Relaxed structures from a DFT study of RuF adsorbed on Al/Ru-terminated RuAl(110)

They can include metastable forms and reference structures, such as a clean host or a free molecule. Learned potentials proposed many of the starting structures, and made any amorphous part.

A slab (Al32FRu33), relaxed in rev-vdW-DF2 with the first 32 atoms held:
66
Lattice="10.3674 0 0 -3.4558 9.7744 0 0 0 22.5" pbc="T T F"
Ru 0.864 1.222 6
Al 3.456 1.222 6
Ru 6.048 1.222 6
Al 8.639 1.222 6
Al 0 3.665 6
Ru 2.592 3.665 6
Al 5.184 3.665 6
Ru 7.776 3.665 6
Ru -0.864 6.109 6
Al 1.728 6.109 6
Ru 4.32 6.109 6
Al 6.912 6.109 6
Al -1.728 8.553 6
Ru 0.864 8.553 6
Al 3.456 8.553 6
Ru 6.048 8.553 6
Al 0 0 8.116
Ru 2.592 0 8.116
Al 5.184 0 8.116
Ru 7.776 0 8.116
Ru -0.864 2.444 8.116
Al 1.728 2.444 8.116
Ru 4.32 2.444 8.116
Al 6.912 2.444 8.116
Al -1.728 4.887 8.116
Ru 0.864 4.887 8.116
Al 3.456 4.887 8.116
Ru 6.048 4.887 8.116
Ru -2.592 7.331 8.116
Al 0 7.331 8.116
Ru 2.592 7.331 8.116
Al 5.184 7.331 8.116
Al 5.14 3.602 10.133
Al -1.684 8.614 10.135
Ru 0.858 1.237 10.208
Al 3.457 1.221 10.23
Ru 6.056 1.206 10.207
Al 8.641 1.22 10.21
Al -0.012 3.674 10.202
Ru 2.576 3.666 10.207
Al 1.729 6.108 10.21
Al 6.913 6.108 10.158
Al 3.469 8.543 10.201
Ru 0.882 8.55 10.208
Ru 7.751 3.682 10.275
Ru -0.889 6.126 10.275
Ru 4.346 6.091 10.274
Ru 6.073 8.533 10.274
Ru 6.002 4.816 12.247
Ru -2.542 7.393 12.25
Ru -0.835 2.441 12.297
Ru 4.341 2.471 12.31
Ru 0.874 4.861 12.298
Ru 2.587 7.356 12.297
Ru -0.882 9.746 12.309
Ru 4.296 9.769 12.298
Al 5.153 0.022 12.354
Al 10.346 0.034 12.365
Al 1.763 2.419 12.355
Al 6.938 2.401 12.365
Al 3.414 4.896 12.365
Al 0.046 7.321 12.364
Al -1.672 4.846 12.464
Al 5.136 7.364 12.462
Ru 6.917 6.099 13.967
F 6.922 6.094 15.849

A slab (Al32FRu33), relaxed in rev-vdW-DF2 with the first 32 atoms held:
66
Lattice="10.3674 0 0 -3.4558 9.7744 0 0 0 22.5" pbc="T T F"
Ru 0.864 1.222 6
Al 3.456 1.222 6
Ru 6.048 1.222 6
Al 8.639 1.222 6
Al 0 3.665 6
Ru 2.592 3.665 6
Al 5.184 3.665 6
Ru 7.776 3.665 6
Ru -0.864 6.109 6
Al 1.728 6.109 6
Ru 4.32 6.109 6
Al 6.912 6.109 6
Al -1.728 8.553 6
Ru 0.864 8.553 6
Al 3.456 8.553 6
Ru 6.048 8.553 6
Al 0 0 8.116
Ru 2.592 0 8.116
Al 5.184 0 8.116
Ru 7.776 0 8.116
Ru -0.864 2.444 8.116
Al 1.728 2.444 8.116
Ru 4.32 2.444 8.116
Al 6.912 2.444 8.116
Al -1.728 4.887 8.116
Ru 0.864 4.887 8.116
Al 3.456 4.887 8.116
Ru 6.048 4.887 8.116
Ru -2.592 7.331 8.116
Al 0 7.331 8.116
Ru 2.592 7.331 8.116
Al 5.184 7.331 8.116
Al 0.043 3.727 10.135
Al 3.412 8.491 10.134
Al 3.456 1.222 10.209
Al 8.639 1.222 10.16
Ru 2.609 3.664 10.208
Al 5.196 3.657 10.202
Ru -0.871 6.124 10.208
Al 1.728 6.109 10.229
Ru 4.327 6.094 10.208
Al 6.912 6.109 10.209
Al -1.74 8.561 10.202
Ru 0.847 8.554 10.208
Ru 0.838 1.239 10.275
Ru 6.074 1.205 10.275
Ru 7.8 3.646 10.275
Ru 6.023 8.571 10.275
Ru 4.272 9.706 12.249
Ru -0.817 2.51 12.25
Ru 4.311 2.467 12.298
Ru 0.846 4.861 12.309
Ru 6.023 4.887 12.298
Ru -2.566 7.33 12.298
Ru 2.611 7.358 12.309
Ru -0.855 9.751 12.298
Al 5.141 0.008 12.365
Al 1.771 2.435 12.365
Al 3.426 4.909 12.356
Al 8.618 4.924 12.365
Al 0.031 7.309 12.355
Al 5.206 7.292 12.365
Al 6.859 2.48 12.466
Al -3.402 9.735 12.465
Ru 8.642 1.218 13.967
F 8.653 1.208 15.848

A slab (Al32FRu33), relaxed in rev-vdW-DF2 with the first 32 atoms held:
66
Lattice="10.3674 0 0 -3.4558 9.7744 0 0 0 22.5" pbc="T T F"
Ru 0.864 1.222 6
Al 3.456 1.222 6
Ru 6.048 1.222 6
Al 8.639 1.222 6
Al 0 3.665 6
Ru 2.592 3.665 6
Al 5.184 3.665 6
Ru 7.776 3.665 6
Ru -0.864 6.109 6
Al 1.728 6.109 6
Ru 4.32 6.109 6
Al 6.912 6.109 6
Al -1.728 8.553 6
Ru 0.864 8.553 6
Al 3.456 8.553 6
Ru 6.048 8.553 6
Al 0 0 8.116
Ru 2.592 0 8.116
Al 5.184 0 8.116
Ru 7.776 0 8.116
Ru -0.864 2.444 8.116
Al 1.728 2.444 8.116
Ru 4.32 2.444 8.116
Al 6.912 2.444 8.116
Al -1.728 4.887 8.116
Ru 0.864 4.887 8.116
Al 3.456 4.887 8.116
Ru 6.048 4.887 8.116
Ru -2.592 7.331 8.116
Al 0 7.331 8.116
Ru 2.592 7.331 8.116
Al 5.184 7.331 8.116
Al 3.504 1.289 10.116
Al 6.865 6.041 10.116
Al -1.717 8.545 10.136
Ru 6.067 1.222 10.201
Al 8.654 1.212 10.203
Ru 7.782 3.647 10.201
Al 0.007 3.664 10.202
Ru 2.583 3.679 10.209
Al 5.183 3.666 10.23
Al 1.718 6.116 10.204
Ru 4.304 6.113 10.209
Al 3.46 8.547 10.202
Ru 0.89 1.181 10.327
Ru -0.886 6.128 10.273
Ru 6.095 8.541 10.327
Ru 0.838 8.567 10.273
Ru 2.652 0.081 12.216
Ru 7.719 7.247 12.216
Ru 7.727 0.024 12.283
Ru 4.29 2.398 12.303
Ru 9.465 2.482 12.283
Ru 0.904 4.882 12.302
Ru 6.08 4.931 12.303
Ru 2.61 7.295 12.302
Al 1.693 2.488 12.379
Al 6.869 2.474 12.353
Al -1.701 4.862 12.352
Al 3.505 4.852 12.358
Al 5.131 7.349 12.379
Al 1.76 9.757 12.352
Al 0.073 7.279 12.483
Al 10.198 0.12 12.769
Ru -1.727 8.552 13.888
F -3.43 9.756 14.597

A slab (Al32FRu33), relaxed in rev-vdW-DF2 with the first 32 atoms held:
66
Lattice="10.3674 0 0 -3.4558 9.7744 0 0 0 22.5" pbc="T T F"
Ru 0.864 1.222 6
Al 3.456 1.222 6
Ru 6.048 1.222 6
Al 8.639 1.222 6
Al 0 3.665 6
Ru 2.592 3.665 6
Al 5.184 3.665 6
Ru 7.776 3.665 6
Ru -0.864 6.109 6
Al 1.728 6.109 6
Ru 4.32 6.109 6
Al 6.912 6.109 6
Al -1.728 8.553 6
Ru 0.864 8.553 6
Al 3.456 8.553 6
Ru 6.048 8.553 6
Al 0 0 8.116
Ru 2.592 0 8.116
Al 5.184 0 8.116
Ru 7.776 0 8.116
Ru -0.864 2.444 8.116
Al 1.728 2.444 8.116
Ru 4.32 2.444 8.116
Al 6.912 2.444 8.116
Al -1.728 4.887 8.116
Ru 0.864 4.887 8.116
Al 3.456 4.887 8.116
Ru 6.048 4.887 8.116
Ru -2.592 7.331 8.116
Al 0 7.331 8.116
Ru 2.592 7.331 8.116
Al 5.184 7.331 8.116
Al 3.502 1.29 10.116
Al 6.863 6.043 10.116
Al -1.739 8.56 10.136
Ru 6.063 1.218 10.209
Al 8.649 1.215 10.205
Al -0.007 3.667 10.202
Ru 2.585 3.683 10.201
Al 5.184 3.665 10.23
Ru 7.784 3.652 10.209
Al 1.713 6.119 10.203
Ru 4.3 6.11 10.201
Al 3.452 8.559 10.201
Ru 0.886 1.203 10.274
Ru -0.891 6.15 10.326
Ru 6.073 8.538 10.274
Ru 0.816 8.564 10.327
Ru 2.648 0.084 12.216
Ru 7.716 7.249 12.216
Ru 7.755 0.036 12.302
Ru 4.286 2.4 12.303
Ru 9.461 2.451 12.302
Ru 0.902 4.851 12.283
Ru 6.077 4.933 12.303
Ru 2.639 7.307 12.282
Al 1.7 2.469 12.352
Al 6.861 2.479 12.359
Al -1.694 4.845 12.38
Al 3.498 4.857 12.353
Al 5.151 7.349 12.352
Al 1.78 9.757 12.379
Al 10.293 0.053 12.484
Al 0.167 7.213 12.772
Ru -1.736 8.557 13.889
F -0.023 7.347 14.596
